Calculated properties

| Compound | Space group | System | Method | Remark | Axial ⁹¹Zr hyperfine coupling b (A∥ = a + 2b) [MHz] |
|---|---|---|---|---|---|
| monoclinic ZrO2 | P21/c | Al on Zr's site, charge 0, spin 1/2, about C1 symmetry, nucleus: Zr with 7 O at 2.05 to 2.32 Å, 2.32 Å from the atom with the most spin | DD-PBE0 on HSE06 geometries | a lower, rearranged state exists; the isotropic part lacks core polarization | 0.53 |